DFT results

r2SCAN+rVV10 predicts that one Kr atom in amorphous Sc2O3 (at one cell's bottleneck, in a ring of 5 Sc and 5 O atoms, centred 0.7 Å from the nearest atom of the undisturbed glass, closest contact Kr to Sc 2.52 Å) (remark: not checked against measurements; a learned potential made the glass; bonds of the glass change; counted from a lower form of the glass; one of the path's saddles is unconfirmed, so the barrier may be too low; a lower path may be missing) has a gas permeation barrier, taken as the maximum insertion energy along the easiest path through the glass with respect to the free gas of 6.49 eV, an activation energy for diffusion, from the most stable site to the top of the easiest path through the glass of 4.26 eV and a zero-point vibrational energy correction to the permeation barrier height of 0.03 eV.
rev-vdW-DF2//r2SCAN+rVV10 predicts that the etch reaction Fe(s) + 2 HCl(g) + TMEDA(g) → FeCl2(TMEDA)(g) + H2(g) (TMEDA = tetramethylethylenediamine) of solid iron (Im-3m) (remark: only r2SCAN+rVV10 has a lab check's verdict) has an energy change of the overall reaction per etched atom of -1.02 eV.
r2SCAN+rVV10 with PBEsol's Born charges and ε∞ predicts that rock-salt MgO with 8 Cd for Mg in 16 formula units (one quasi-random cell, stress-free, space group P1, pseudocubic axes a ≤ b ≤ c, single domain at 0 K and fixed strain) (remark: not checked against measurements; r2SCAN+rVV10 misses the rise in permittivity seen in real (Be,Mg)O films) has a differential permittivity along c averaged over fields from −1 to +1 MV/cm of 27.2, a P(1 MV/cm) − P(0) along c in the stiffer sense of 2.27 μC/cm², a stored energy density at 1 MV/cm along c (stiffer field polarity) of 1.11 J/cm³, a P(1 MV/cm) − P(0) along c in the softer sense of 2.37 μC/cm² and a stored energy density at 1 MV/cm along c (softer field polarity) of 1.17 J/cm³.
DFT (r2SCAN) predicts that an In atom (neighbours O at 2.09, 2.10, 2.16, 2.16 and 2.30 Å; nearest metal Ga at 3.01 Å) in In-Ga-Zn oxide (amorphous, 10:1:1 metal atomic ratio) (quenched structure 6, no defects) (remark: not checked against measurements; a learned potential made the glass) has an initial-state chemical shift of the In 1s binding energy from its mean in the defect-free film of 0.17 eV.
DD-PBE0 on HSE06 geometries predicts that Si on Hf's site next to Sr on Hf's site in monoclinic HfO2 (P21/c) (charge -1, spin 1/2, about C1 symmetry) (remark: this charge is never the stable one) has a net unpaired spin on all hafnium atoms combined of -0.02 electrons, a net unpaired spin on all oxygen atoms combined of 1.02 electrons, a net unpaired spin on all silicon atoms combined of 0.00 electrons and a net unpaired spin on all strontium atoms combined of 0.01 electrons.
hybrid DFT (HSE06) predicts that H_{Sb} in tetragonal GaAlSb2 (P-4m2) (ordered structure, atoms exchanged with the bulk elements) (remark: not checked against measurements) has an energy of defect formation with the Fermi level at the gap centre of 3.01 eV, a lowest-formation-energy charge state at midgap of 0.00 e, a defect formation energy of the +2 charge state for E_F at the valence band edge of 2.41 eV, a defect formation energy of the 0 charge state for E_F at the valence band edge of 3.01 eV and a defect formation energy of the -2 charge state for E_F at the valence band edge of 4.32 eV.
r2SCAN+rVV10 gives an isolated Ti adatom on strained Cu(100) (in-plane ε_xx = ε_yy = −3%) (remark: this method missed its lab check on metal adatoms) an atomic adsorption energy with respect to the isolated atom (negative means binding) of -3.458 eV.
ωB97M-V/C-PCM//B3LYP-D4 gives the oxidation of the Cd–Se bond in the CdSe cluster model Cd(OH)(H2O)2-SeH by H2O2 in aqueous solution (multistep oxidation in 1 M etchant with 3 extra explicit solvent waters) (remark: this method missed its lab check; includes the metal's uptake of water; the metal may hold too few waters) a Gibbs free energy of the reactant complex relative to the separated reactants at 25 °C of -23.8 kJ mol⁻¹, a G_rel of the 1st TS (Cd–O formation with 2-fold H transfer, 25 °C, separated reactants as reference) of 3.8 kJ mol⁻¹, a Gibbs free energy of the intermediate (bond intact, new non-water ligand on the metal) relative to the separated reactants at 25 °C of -18.8 kJ mol⁻¹ and a G_rel of the product complex (25 °C, reference: infinitely separated reactants) of -149.5 kJ mol⁻¹.
HSE06 on r2SCAN geometries gives AlAs (F-43m) with Mg on 6.25% of the Al sites (1.4×10²¹ cm⁻³) (periodic array of neutral dopants, at the undoped r2SCAN lattice, no spin-orbit coupling) (remark: not checked against measurements) a doping-induced valence band edge shift (aligned at the host cores) of 0.115 eV, a spectral weight retained by the valence band edge of 94 %, a Mg character at the top of the valence band of 1.1 %, a CBM shift upon doping, with host-core alignment of 0.073 eV, a Bloch character retained by the conduction band edge of 99 % and a projection of the CBM state onto Mg of 1.2 %.
DFT (r2SCAN) predicts that P substituting for Ru at the coincidence interface of RuAl(110) with O-terminated α-quartz SiO2(0001) (one solute atom per 1.26 nm², matched at 10:6 surface cells, rotated by 0°, SiO2 strained by 1.1% and -1%) (remark: not checked against measurements; an idealized interface, with no sites tried inside the SiO2; the partner has distorted; may not be fully relaxed; the host has moments that may be an artifact; the interface was relaxed in a higher electronic state) has a lowest segregation energy, referenced to a substitutional site in bulk RuAl (negative values favour segregation) of -3.43 eV.
LDA on r2SCAN+rVV10 geometries predicts that a capacitor stack at 0 V (film: wurtzite AlN (0001), both electrodes: Ru (0001)) (8 cation planes thick, hcp Ru strained to fit the film, abrupt single-domain model, with 1 N added for each outermost cation at its top interface, polarized toward the top interface) (remark: not checked against measurements; sensitive to the k-mesh in the reference capacitor) has a top-contact Schottky barrier for electrons minus that of the stoichiometric contact of 0.03 eV.
LC-ωPBE-D3(BJ)/SMD//B3LYP-D4 gives acid-mediated (H3O⁺) hydrolytic scission of the Si–O bond in aqueous SiF3-OAl(OH)2(H2O) (a molecular model of aluminum silicate) (associative pathway, 3 additional explicit waters, etchant concentration 1 mol/L) (remark: this method missed its lab check; includes the metal's uptake of water; the metal may hold too few waters; forms with a further bridge, which can be much lower, were left out) a G_rel of the product complex (25 °C, reference: infinitely separated reactants) of 3.1 kJ mol⁻¹.
HSE06 on r2SCAN geometries gives an O atom (bonded to 2 Ga and 1 Zn; 2.35 Å from the defect) at an O vacancy holding two H (charge +2; as one H on metal and a hydroxyl; the missing O was bonded to 2 Ga and 1 Zn; nearest metals Zn at 1.7 Å, Ga at 1.8 Å, Ga at 3.1 Å, Ga at 3.3 Å and Ga at 3.3 Å) in amorphous Ga-Zn-O with Ga:Zn = 2:1 (remark: such values missed their lab check; a learned potential made the glass; includes a lasting rearrangement of the glass) an oxygen-17 quadrupolar coupling C_Q of -4.16 MHz.
ωB97X-D3(BJ) predicts that the transition state of the gas-phase protolysis Ru(Me-amd)2(CO)2 + (CH3)2NNH2 → Ru(CH3N(CH3)NH)(Me-amd)(CO)2 + HMe-amd (singlet path; HMe-amd: N,N'-dimethylacetamidine, Me-amd: N,N'-dimethylacetamidinate) has a H-N distance (forming bond) of 1.27 Å and a MBO of the forming H–N bond of 0.50.
DD-PBE0 on HSE06 geometries gives Al_{Ge}–Si_{Ge} in tetragonal GeO2 (charge 0, spin 1/2, about Cs symmetry, nucleus: Ge with 6 O at 1.83 to 2.02 Å, 2.02 Å from the atom with the most spin) (remark: the isotropic part lacks core polarization) an a_iso(⁷³Ge) of 5.89 MHz and a ⁷³Ge axial hyperfine parameter b (defined by A∥ = a + 2b) of 0.27 MHz.
HSE06 on r2SCAN geometries predicts that amorphous SiO2 with one OH group to six Si, containing one interstitial Rh atom (+2 charge state, Fermi level at the middle of the gap, averaged over supercells using the most stable site in each) (remark: not checked against measurements; the glass is a bond-switching model) has a solution energy relative to an isolated Rh atom of -0.19 eV.